Calculated properties

Pb9Te2Se (C2/m) was studied in BEEF-vdW, where its formation energy equals -0.06 eV/atom.
Within DFT (r2SCAN), SrZn2F6 (P-31m) (+2% uniaxial strain along [1-100]) is found to have a lowest optical phonon at the zone centre (negative if imaginary) of 90.22 cm⁻¹, a mean electronic relative permittivity of 2.183 and a long-wavelength refractive index (mean over directions) of 1.477.
orthorhombic AlSr (Cmcm) was studied in MACE-MPA-0 (machine-learned potential), where its volume equals 33.6 Å³/atom.
Within DFT (PBEsol), tetragonal Cd2BeS3 (I-4m2) is found to have an elastic constant C33 of 106.3 GPa, an elastic constant C44 of 30.41 GPa, a Poisson's ratio (Hill average) of 0.344, a longitudinal speed of sound in a polycrystal of 4.849 km/s, a transverse speed of sound in a polycrystal of 2.365 km/s and an elastic Debye temperature of 287.8 K.
trigonal Zn3HgCa2O6 (P3m1) was studied in CAM-B3LYP, where its calculated band gap equals 4.24 eV.
cubic NbCrBa2O6 (Fm-3m) was studied in DFT (PBEsol) (remark: not the ground state), where its shear modulus (Hill average) equals 107.2 GPa, its Young's modulus (Hill average) equals 266.8 GPa, its elastic constant C11 equals 316.7 GPa, its elastic constant C12 equals 102.5 GPa, its elastic constant C44 equals 107.3 GPa and its largest spin moment on one atom equals 2.389 μB.
Within DFT (r2SCAN), rhombohedral Mo2Ti3 (R-3m) is found to have a density of states within about 0.2 eV of the Fermi level of 1.178 states/eV per atom.
orthorhombic Na2S3 (Fdd2) was studied in DFT (r2SCAN), where its hole mass (harmonic mean over directions) equals 2.272 m_e.